r2SCAN on r2SCAN+rVV10 geometries run on bare RuAl(110), O atom (bonded to S, and to Ru of the surface) of intact adsorbed SOCl2, coverage 1.00 per nm² (remark: partly dissociated, with a bond stretched by over 18%; at best metastable, as a reacted form is lower) finished: Q_Bader of O (ground state) = -1.13 e, Bader charge on core-ionised O, counting the hole's positive charge = -0.75 e, screening electrons gained by the adsorbate with the core hole (Bader count, which overstates charge transfer) = 0.71
r2SCAN meta-GGA run on monoclinic HfO2 (space group P21/c, no. 14), F-F pair (F_O–F_i), charge state 0, at the O site coordinated by 3 Hf at 2.04–2.14 Å finished: net Bader charge of one oxygen atom located 3.6 Å from the centre of the defect = -1.29 e, net Bader charge of one oxygen atom located 4.5 Å from the centre of the defect = -1.34 e, net Bader charge of one hafnium atom located 4.8 Å from the centre of the defect = 2.66 e
r2SCAN meta-GGA run on InGaZnO4 (space group P2/m), Sn on In's site next to a vacancy of Zn, Ga and Zn ordered in rows, charge -1, on the In site with 6 O at 2.17 to 2.23 Å, atom: O with 1 Sn at 2.02 Å and 2 In at 2.12 to 2.13 Å, 2.0 Å from the defect finished: QTAIM atomic charge of O in the ground state = -1.22 e, O Bader charge variation ΔQ with respect to the perfect lattice = 0.06 e
r2SCAN meta-GGA run on bixbyite In2O3 (space group Ia-3), Si on In's site next to interstitial O, charge +1, on the In site with 6 O at 2.13 to 2.23 Å finished: net Bader charge of one oxygen atom located 3.9 Å from the centre of the defect = -1.28 e
r2SCAN on r2SCAN+rVV10 geometries run on SiO2(101) (α-cristobalite, single SiOH: 4.9 nm⁻²), O atom (in Cl3H2HfO3Sn; bonded to Sn and Hf; accepting an H bond from O) of the adsorbed product of the step Sn-O-H* + HfCl4 → Sn-O-HfCl3* + HCl (earlier: SnCl4 binds at O-H and loses Cl as HCl, then H2O replaces the grafted group's Cl with OH, releasing HCl (three times)), 0.61 nm⁻² coverage (remark: the product may have lower forms) finished: Q_Bader of O (ground state) = -1.20 e, Bader charge on core-ionised O, counting the hole's positive charge = -0.73 e, screening electrons gained by the adsorbate with the core hole (Bader count, which overstates charge transfer) = 0.17
r2SCAN meta-GGA run on wurtzite ZnO (space group P63mc), S on O's site next to interstitial H, charge +1, atom: O with 1 H at 0.98 Å and 3 Zn at 2.03 to 2.07 Å, 1.0 Å from the defect finished: QTAIM atomic charge of O in the ground state = -1.30 e, O Bader charge variation ΔQ with respect to the perfect lattice = -0.03 e
r2SCAN meta-GGA run on additional O atom in a-Ta36Si14N50, in one cell, at the highest saddle of the easiest endless path, with nearby atoms Si 1.67, Ta 2.02, Ta 2.08 Å away (remark: a learned potential made the glass) finished: partial charge on oxygen from Bader analysis = -1.46 e, approximate V̄_O per atom = 8.5 Å³, greatest distance moved by a host atom (one of the silicon atoms) = 1.07 angstrom
r2SCAN meta-GGA run on sapphire (Al2O3), C-O pair (C_Al–O_i), charge state -1 finished: net Bader charge of one oxygen atom located 0.6 Å from the centre of the defect = -1.13 e, net Bader charge of one oxygen atom located 1.7 Å from the centre of the defect = -1.46 e, net Bader charge of one oxygen atom located 1.8 Å from the centre of the defect = -1.42 e, net Bader charge of one oxygen atom located 2.3 Å from the centre of the defect = -1.62 e, O Bader charge averaged over 2 atoms located 2.5 Å from the center of the defect = -1.61 e, net Bader charge of one oxygen atom located 2.6 Å from the centre of the defect = -1.64 e
r2SCAN meta-GGA run on amorphous Al2O3 layer between (001)-oriented TiN electrodes, O atom (bonded to 4 Al at 1.89 to 2.03 Å; 3.9 Å into the amorphous Al2O3 from the electrode's outer plane) in a stack (remark: one small model of the interface; the stack has a lower, rebuilt form) finished: topological (Bader) charge of O in the ground state = -1.73 e, on-site electron population difference, core-hole state minus ground state, in bands within ~1 eV of EF = 0.00
r2SCAN meta-GGA run on HfZrO4 (space group Pc, no. 7), N-vacancy pair (NO–VO), polar orthorhombic polymorph, Hf/Zr ordered on alternate (001) planes, net charge +1, on O sites with coordination shells [2 Hf at 2.04–2.13 Å + 1 Zr at 2.17 Å] and [2 Hf at 2.13–2.25 Å + 2 Zr at 2.13–2.26 Å] finished: net Bader charge of one oxygen atom located 2.9 Å from the centre of the defect = -1.34 e, O Bader charge averaged over 2 atoms located 3.2 Å from the center of the defect = -1.33 e, net Bader charge of one zirconium atom located 3.2 Å from the centre of the defect = 2.64 e, net Bader charge of one oxygen atom located 3.3 Å from the centre of the defect = -1.33 e, net Bader charge of one hafnium atom located 3.4 Å from the centre of the defect = 2.60 e, net Bader charge of one oxygen atom located 3.6 Å from the centre of the defect = -1.37 e
r2SCAN meta-GGA run on tetragonal rutile SnO2, Y on the Sn site (YSn), charge -1, atom: O with 2 Sn at 2.00 to 2.02 Å and 1 Y at 2.21 Å, 2.2 Å from the defect finished: QTAIM atomic charge of O in the ground state = -1.33 e, O Bader charge variation ΔQ with respect to the perfect lattice = -0.04 e
r2SCAN meta-GGA run on Pt(111)/a-SiO2/Pt(111), O atom (bonded to 1 Si at 1.62 Å and 2 Pt at 2.13 to 2.14 Å; 1.5 Å outside the electrode's outer plane) in a stack (remark: one small model of the interface; the stack has a lower, rebuilt form) finished: topological (Bader) charge of O in the ground state = -1.33 e
r2SCAN on r2SCAN+rVV10 geometries run on TiN(100) (clean surface), O atom (in CO; bonded to C) of the adsorbed product of the step Ru(dmbd)(CO)3 → Ru(dmbd)(CO)2* + CO* (dmbd = 2,3-dimethylbutadiene), 0.86 nm⁻² coverage (remark: the product may have lower forms) finished: Q_Bader of O (ground state) = -1.17 e, Bader charge on core-ionised O, counting the hole's positive charge = -0.77 e, screening electrons gained by the adsorbate with the core hole (Bader count, which overstates charge transfer) = 1.00
r2SCAN on r2SCAN+rVV10 geometries run on hydroxylated monoclinic ZrO2(-111), with 4.5 bridging OH per nm², surface O atom (bonded to Zr, and to Hf of the adsorbate; accepting an H bond from O; 0.4 Å above the adsorbate-free surface's top heavy atom) beside the adsorbed product of the step O-H* + Hf(NMe2)4 → O-Hf(NMe2)3* + HNMe2, coverage 0.75 per nm² (remark: the product may have lower forms) finished: Q_Bader of O (ground state) = -1.24 e, Bader charge on core-ionised O, counting the hole's positive charge = -0.75 e
r2SCAN on r2SCAN+rVV10 geometries run on NiAl(110) (clean surface), O atom (bonded to 2 Al and Ni of the surface; one of 3 alike) of reacted O3 (split into 3 × O (on Al and Ni)), 1.08 nm⁻² coverage (remark: other products may be lower) finished: Q_Bader of O (ground state) = -1.50 e, Bader charge on core-ionised O, counting the hole's positive charge = -0.95 e, screening electrons gained by the adsorbate with the core hole (Bader count, which overstates charge transfer) = 0.46, spread of the O 1s initial-state shifts across like atoms (highest minus lowest) = 0.14 eV
r2SCAN on r2SCAN+rVV10 geometries run on 4H-SiC(0001) surface functionalized with one OH at each top-layer Si site, surface O atom (bonded to Si, and to Zr of the adsorbate; 0.1 Å above the adsorbate-free surface's top heavy atom) beside reacted Zr(NMe2)4 (turned into C8H26N4Zr (with H2 from the slab, on O)), 1.02 nm⁻² coverage (remark: an idealized termination; other products may be lower) finished: Q_Bader of O (ground state) = -1.48 e, Bader charge on core-ionised O, counting the hole's positive charge = -0.87 e